DFT results

1. O(2×1)/Mo(110) with threefold-hollow adsorption at θ_O = 0.5, N atom (bonded to 2 C and Zr; one of 2 alike) of intact adsorbed Zr(NMe2)4, adsorbed at an areal density of 0.89/nm²: r²SCAN ΔSCF on r²SCAN+rVV10 geometries (remark: not checked against measurements; partly dissociated, with a bond stretched by over 18%) initial-state part of the N 1s shift (relative to N bonded to 2 C and Zr in gaseous Zr(NMe2)4, after adding the adsorbate-free surface's work function) 1.67 eV